Crystal & Symmetry & Functional & Result \\
\hline
InGa3Sn2 & Cmmm & r2SCAN & Bader partial charge averaged over In sites 0.15 e; Bader partial charge averaged over Ga sites -0.05 e; Bader partial charge averaged over Sn sites 0.00 e \\
YPt3Sn & I4mm & r2SCAN & heat of formation -0.86 eV/atom \\